First-principles data

Within PBEsol (partly with r²SCAN force constants) + T-matrix and Boltzmann transport, substitutional In on the Mg site (In(Mg)) in magnesium oxide (MgO) (Fm-3m) (charge +1, defect conc. 1E20 cm-3, w/o free-carrier scattering) (remark: the same calculation in r2SCAN missed its lab check on dopants that give free carriers) is found to have a mean rate of pure mass-difference scattering of phonons by defects at 2 THz of 2.2 ns⁻¹, a mean rate of pure mass-difference scattering of phonons by defects at 3 THz of 29 ns⁻¹, a mean rate of pure mass-difference scattering of phonons by defects at 4 THz of 350 ns⁻¹, a mean rate of pure mass-difference scattering of phonons by defects at 6 THz of 67 ns⁻¹, a mean rate of pure mass-difference scattering of phonons by defects at 8 THz of 27 ns⁻¹ and a mean rate of pure mass-difference scattering of phonons by defects at 12 THz of 20 ns⁻¹. Within PBEsol (partly with r²SCAN force constants) + T-matrix and Boltzmann transport, As on O's site in beta-Ga2O3 (C2/m) (threefold (two tetrahedral Ga neighbors) O site, charge +1, no free-carrier scattering, 1e20 defects/cm³) (remark: the same calculation in r2SCAN missed its lab check on dopants that give free carriers) is found to have a mean rate of pure mass-difference scattering of phonons by defects at 1.5 THz of 0.37 ns⁻¹, a mean rate of pure mass-difference scattering of phonons by defects at 2 THz of 1.7 ns⁻¹, a mean rate of pure mass-difference scattering of phonons by defects at 3 THz of 27 ns⁻¹, a mean rate of pure mass-difference scattering of phonons by defects at 4 THz of 15 ns⁻¹ and a mean rate of pure mass-difference scattering of phonons by defects at 6 THz of 24 ns⁻¹. Within PBEsol (partly with r²SCAN force constants) + T-matrix and Boltzmann transport, substitutional Mg on the Ge site (Mg(Ge)) in zinc-blende GeSi (ordered host lattice, charge-neutral defect with 2 unpaired electron spins, N_defect = 1 x 10^20 cm^-3) (remark: the same calculation in r2SCAN missed its lab check; leaves out scattering by the defect's spin or reorientation; the change in the bonds probably reaches beyond the atoms calculated; rough, as its electronic state depends on the k-points; the real, disordered material conducts heat much less well) is found to have a mean rate of pure mass-difference scattering of phonons by defects at 0.5 THz of 0.0052 ns⁻¹, a mean rate of pure mass-difference scattering of phonons by defects at 1 THz of 0.085 ns⁻¹, a mean rate of pure mass-difference scattering of phonons by defects at 1.5 THz of 0.45 ns⁻¹, a mean rate of pure mass-difference scattering of phonons by defects at 2 THz of 1.9 ns⁻¹, a mean rate of pure mass-difference scattering of phonons by defects at 3 THz of 21 ns⁻¹ and a mean rate of pure mass-difference scattering of phonons by defects at 4 THz of 51 ns⁻¹. Ni on Zn's site in wurtzite ZnO (P63mc) (charge +1, 3 unpaired electrons, no free-carrier scattering, 1e20 defects/cm³) was studied in r²SCAN + T-matrix and Boltzmann transport (remark: this method missed its lab check on dopants that give free carriers; leaves out scattering by the defect's spin or reorientation; the longest shear waves are probably too slow), where its mean rate of pure mass-difference scattering of phonons by defects at 0.5 THz equals 0.00013 ns⁻¹ and its mean rate of pure mass-difference scattering of phonons by defects at 1 THz equals 0.0019 ns⁻¹. Substitutional Ga on the Si site (Ga(Si)) in zinc-blende SiC (charge -1, defect conc. 1E20 cm-3, w/o free-carrier scattering) was studied in r²SCAN + T-matrix and Boltzmann transport (remark: this method missed its lab check on dopants that give free carriers), where its mean rate of pure mass-difference scattering of phonons by defects at 2 THz equals 0.16 ns⁻¹, its mean rate of pure mass-difference scattering of phonons by defects at 3 THz equals 1.0 ns⁻¹, its mean rate of pure mass-difference scattering of phonons by defects at 4 THz equals 4.7 ns⁻¹, its mean rate of pure mass-difference scattering of phonons by defects at 6 THz equals 82 ns⁻¹, its mean rate of pure mass-difference scattering of phonons by defects at 8 THz equals 120 ns⁻¹ and its mean rate of pure mass-difference scattering of phonons by defects at 12 THz equals 49 ns⁻¹. Within HSE06 (partly with r²SCAN force constants) + T-matrix and Boltzmann transport, substitutional O on the N site (O(N)) in cubic BN (charge +1, defect conc. 1E20 cm-3, w/o free-carrier scattering) (remark: the same calculation in r2SCAN missed its lab check on dopants that give free carriers) is found to have a mean rate of pure mass-difference scattering of phonons by defects at 3 THz of 0.00054 ns⁻¹, a mean rate of pure mass-difference scattering of phonons by defects at 4 THz of 0.0017 ns⁻¹, a mean rate of pure mass-difference scattering of phonons by defects at 6 THz of 0.0094 ns⁻¹, a mean rate of pure mass-difference scattering of phonons by defects at 8 THz of 0.033 ns⁻¹, a mean rate of pure mass-difference scattering of phonons by defects at 12 THz of 0.23 ns⁻¹ and a mean rate of pure mass-difference scattering of phonons by defects at 16 THz of 1.2 ns⁻¹. Within HSE06 (partly with r²SCAN force constants) + T-matrix and Boltzmann transport, substitutional C on the O site (C(O)) in α-Al₂O₃ (charge -2, defect conc. 1E20 cm-3, w/o free-carrier scattering) (remark: the same calculation in r2SCAN missed its lab check on dopants that give free carriers; the change in the bonds probably reaches beyond the atoms calculated) is found to have a mean rate of pure mass-difference scattering of phonons by defects at 2 THz of 0.0015 ns⁻¹, a mean rate of pure mass-difference scattering of phonons by defects at 3 THz of 0.0075 ns⁻¹, a mean rate of pure mass-difference scattering of phonons by defects at 4 THz of 0.023 ns⁻¹, a mean rate of pure mass-difference scattering of phonons by defects at 6 THz of 0.12 ns⁻¹, a mean rate of pure mass-difference scattering of phonons by defects at 8 THz of 0.26 ns⁻¹ and a mean rate of pure mass-difference scattering of phonons by defects at 12 THz of 5.7 ns⁻¹. Within r²SCAN + T-matrix and Boltzmann transport, substitutional As (As(C)) in diamond (C) (charge +1, defect conc. 1E20 cm-3, w/o free-carrier scattering) (remark: this method missed its lab check on dopants that give free carriers) is found to have a mean rate of pure mass-difference scattering of phonons by defects at 4 THz of 1.6 ns⁻¹, a mean rate of pure mass-difference scattering of phonons by defects at 6 THz of 15 ns⁻¹, a mean rate of pure mass-difference scattering of phonons by defects at 8 THz of 150 ns⁻¹, a mean rate of pure mass-difference scattering of phonons by defects at 12 THz of 220 ns⁻¹, a mean rate of pure mass-difference scattering of phonons by defects at 16 THz of 73 ns⁻¹ and a mean rate of pure mass-difference scattering of phonons by defects at 24 THz of 75 ns⁻¹. Within PBEsol (partly with r²SCAN force constants) + T-matrix and Boltzmann transport, substitutional N on the O site (N(O)) in zinc indium gallium oxide (ZnInGaO₄) (R3m) (ordered structure, O site coordinated by 3 Ga and 1 Zn, -1 charge state, electron-phonon scattering neglected, defect concentration 1×10²⁰ cm⁻³) (remark: the same calculation in r2SCAN missed its lab check on dopants that give free carriers; the real, disordered material conducts heat much less well) is found to have a mean rate of pure mass-difference scattering of phonons by defects at 0.5 THz of 5e-06 ns⁻¹, a mean rate of pure mass-difference scattering of phonons by defects at 1 THz of 7.6e-05 ns⁻¹, a mean rate of pure mass-difference scattering of phonons by defects at 1.5 THz of 0.00038 ns⁻¹, a mean rate of pure mass-difference scattering of phonons by defects at 2 THz of 0.0010 ns⁻¹, a mean rate of pure mass-difference scattering of phonons by defects at 3 THz of 0.0035 ns⁻¹ and a mean rate of pure mass-difference scattering of phonons by defects at 4 THz of 0.014 ns⁻¹. Substitutional Ge on the Ga site (Ge(Ga)) in wurtzite GaN (charge +1, defect conc. 1E20 cm-3, w/o free-carrier scattering) was studied in PBEsol (partly with r²SCAN force constants) + T-matrix and Boltzmann transport (remark: the same calculation in r2SCAN missed its lab check on dopants that give free carriers), where its mean rate of pure mass-difference scattering of phonons by defects at 1 THz equals 8.6e-05 ns⁻¹, its mean rate of pure mass-difference scattering of phonons by defects at 1.5 THz equals 0.00046 ns⁻¹, its mean rate of pure mass-difference scattering of phonons by defects at 2 THz equals 0.0016 ns⁻¹, its mean rate of pure mass-difference scattering of phonons by defects at 3 THz equals 0.010 ns⁻¹, its mean rate of pure mass-difference scattering of phonons by defects at 4 THz equals 0.070 ns⁻¹ and its mean rate of pure mass-difference scattering of phonons by defects at 6 THz equals 0.22 ns⁻¹. Substitutional La on the Si site (La(Si)) in β-Si₃N₄ (charge state -1, off-site La (interstitial–vacancy-like), free-carrier scattering neglected, defect concentration 1×10²⁰ cm⁻³) was studied in HSE06 (partly with r²SCAN force constants) + T-matrix and Boltzmann transport (remark: the same calculation in r2SCAN missed its lab check on dopants that give free carriers; this method makes the pure crystal's conductivity far too high), where its mean rate of pure mass-difference scattering of phonons by defects at 2 THz equals 2.8 ns⁻¹, its mean rate of pure mass-difference scattering of phonons by defects at 3 THz equals 31 ns⁻¹, its mean rate of pure mass-difference scattering of phonons by defects at 4 THz equals 130 ns⁻¹, its mean rate of pure mass-difference scattering of phonons by defects at 6 THz equals 180 ns⁻¹, its mean rate of pure mass-difference scattering of phonons by defects at 8 THz equals 88 ns⁻¹ and its mean rate of pure mass-difference scattering of phonons by defects at 12 THz equals 68 ns⁻¹. Within r²SCAN + T-matrix and Boltzmann transport, substitutional Cl on the N site (Cl(N)) in w-AlN (neutral, Cl relaxed off-center, defect concentration 1 × 10²⁰ cm⁻³) (remark: this method missed its lab check; the change in the bonds probably reaches beyond the atoms calculated) is found to have a mean rate of pure mass-difference scattering of phonons by defects at 2 THz of 0.074 ns⁻¹, a mean rate of pure mass-difference scattering of phonons by defects at 3 THz of 0.41 ns⁻¹, a mean rate of pure mass-difference scattering of phonons by defects at 4 THz of 1.5 ns⁻¹, a mean rate of pure mass-difference scattering of phonons by defects at 6 THz of 13 ns⁻¹, a mean rate of pure mass-difference scattering of phonons by defects at 8 THz of 30 ns⁻¹ and a mean rate of pure mass-difference scattering of phonons by defects at 12 THz of 20 ns⁻¹. Substitutional Mg on the Ga site (Mg(Ga)) in zinc-blende GaSb (F-43m) (charge -1, defect conc. 1E20 cm-3, w/o free-carrier scattering) was studied in PBEsol (partly with r²SCAN force constants) + T-matrix and Boltzmann transport (remark: the same calculation in r2SCAN missed its lab check on dopants that give free carriers; the host's gap nearly or wholly closes in this functional), where its mean rate of pure mass-difference scattering of phonons by defects at 0.5 THz equals 0.0095 ns⁻¹, its mean rate of pure mass-difference scattering of phonons by defects at 1 THz equals 0.22 ns⁻¹, its mean rate of pure mass-difference scattering of phonons by defects at 1.5 THz equals 3.6 ns⁻¹, its mean rate of pure mass-difference scattering of phonons by defects at 2 THz equals 9.4 ns⁻¹ and its mean rate of pure mass-difference scattering of phonons by defects at 3 THz equals 1.5 ns⁻¹. Within HSE06 (partly with r²SCAN force constants) + T-matrix and Boltzmann transport, substitutional P on the Ga site (P(Ga)) in zinc-blende GaAs (F-43m) (neutral defects at 1e20 cm⁻³) (remark: the same calculation in r2SCAN missed its lab check; from a small supercell, whose images affect the defect strongly; the force constants are rough) is found to have a mean rate of pure mass-difference scattering of phonons by defects at 0.5 THz of 0.0032 ns⁻¹, a mean rate of pure mass-difference scattering of phonons by defects at 1 THz of 0.057 ns⁻¹, a mean rate of pure mass-difference scattering of phonons by defects at 1.5 THz of 0.37 ns⁻¹, a mean rate of pure mass-difference scattering of phonons by defects at 2 THz of 2.3 ns⁻¹, a mean rate of pure mass-difference scattering of phonons by defects at 3 THz of 18 ns⁻¹ and a mean rate of pure mass-difference scattering of phonons by defects at 4 THz of 3.6 ns⁻¹. Within PBEsol (partly with r²SCAN force constants) + T-matrix and Boltzmann transport, substitutional Nb on the In site (Nb(In)) in zinc-blende InP (F-43m) (charge +2, defect conc. 1E20 cm-3, w/o free-carrier scattering) (remark: the same calculation in r2SCAN missed its lab check on dopants that give free carriers; from a small supercell, whose images affect the defect strongly) is found to have a mean rate of pure mass-difference scattering of phonons by defects at 0.5 THz of 0.0022 ns⁻¹, a mean rate of pure mass-difference scattering of phonons by defects at 1 THz of 0.051 ns⁻¹, a mean rate of pure mass-difference scattering of phonons by defects at 1.5 THz of 0.64 ns⁻¹, a mean rate of pure mass-difference scattering of phonons by defects at 2 THz of 4.5 ns⁻¹ and a mean rate of pure mass-difference scattering of phonons by defects at 3 THz of 1.2 ns⁻¹. Within PBEsol (partly with r²SCAN force constants) + T-matrix and Boltzmann transport, substitutional Rh on the In site (Rh(In)) in bixbyite In₂O₃ (Ia-3) (1 × 10²⁰ cm⁻³ neutral defects on S₆ indium sites) (remark: the same calculation in r2SCAN missed its lab check) is found to have a mean rate of pure mass-difference scattering of phonons by defects at 0.5 THz of 0.00018 ns⁻¹, a mean rate of pure mass-difference scattering of phonons by defects at 1 THz of 0.0030 ns⁻¹, a mean rate of pure mass-difference scattering of phonons by defects at 1.5 THz of 0.017 ns⁻¹, a mean rate of pure mass-difference scattering of phonons by defects at 2 THz of 0.066 ns⁻¹, a mean rate of pure mass-difference scattering of phonons by defects at 3 THz of 1.2 ns⁻¹ and a mean rate of pure mass-difference scattering of phonons by defects at 4 THz of 1.2 ns⁻¹.